Calculated properties

formula & case & method & remark & 0 K thermochemical limit for the reaction [eV] \\
\hline
gas-phase dissociative ionization e⁻ + MnEt(CO)5 → MnEt(CO)4 + CO⁺ + 2 e⁻ & - & r2SCAN-D4//ωB97X-D3(BJ) & not checked against measurements & 14.96 \\
gas-phase dissociative ionization e⁻ + LaH(OiPr)2 → LaH(OiPr) + OiPr⁺ (rearranged) + 2 e⁻ & - & PBE0-D3(BJ)//ωB97X-D3(BJ) & not checked against measurements & 10.30 \\
gas-phase dissociative electron attachment e⁻ + Hf(OMe)4(NCMe) → Hf(OMe)3(NCMe)⁻ + OCH3 & NCMe: acetonitrile & ωB97M-V//ωB97X-D3(BJ) & not checked against measurements & 2.74 \\
gas-phase dissociative electron attachment e⁻ + MoO2(NH2)(iPr-amd) → MoO2(NH2) + iPr-amd⁻ & iPr-amd: N,N'-diisopropylacetamidinato & r2SCAN-D4//ωB97X-D3(BJ) & not checked against measurements & 1.94 \\
gas-phase ion-pair formation e⁻ + CrCp(CO)2(NO) → CrCp(CO)(NO)⁻ + CO⁺ + e⁻ & - & PBE0-D3(BJ)//ωB97X-D3(BJ) & not checked against measurements; the double hybrid and the other functionals disagree & 14.34 \\
the gas-phase dissociative electron attachment e⁻ + SiMe3(CH2tBu) → SiMe3 + CH2tBu⁻ & - & CCSD(T)//ωB97X-D3(BJ) & not checked against measurements & 3.64 \\
gas-phase dissociative ionization e⁻ + ScCp2(SH) → ScCp2⁺ + SH + 2 e⁻ & - & r2SCAN-D4//ωB97X-D3(BJ) & not checked against measurements & 9.01 \\
the gas-phase dissociative electron attachment e⁻ + LaCl3(PMe3) → LaCl3⁻ + PMe3 & - & r2SCAN-D4//ωB97X-D3(BJ) & not checked against measurements & -0.24 \\
gas-phase dissociative electron attachment e⁻ + Cu(allyl)2 → Cu(allyl)⁻ + allyl & - & PBE0-D3(BJ)//ωB97X-D3(BJ) & not checked against measurements & 0.81 \\
the gas-phase dissociative electron attachment e⁻ + PtMe2(PMe3) → PtMe(PMe3)⁻ + CH3 & - & B2GP-PLYP-D3(BJ)//ωB97X-D3(BJ) & not checked against measurements & 0.60 \\
the gas-phase dissociative ionization e⁻ + Cr(CO)5(CNMe) → Cr(CO)5 + CNMe⁺ + 2 e⁻ & CNMe: methyl isocyanide & ωB97M-V//ωB97X-D3(BJ) & - & 13.24 \\
gas-phase dissociative electron attachment e⁻ + Fe(CO)4(PMe3) → Fe(CO)4⁻ + PMe3 & - & B2GP-PLYP-D3(BJ)//ωB97X-D3(BJ) & not checked against measurements; the double hybrid and the other functionals disagree; spin-contaminated & 2.07 \\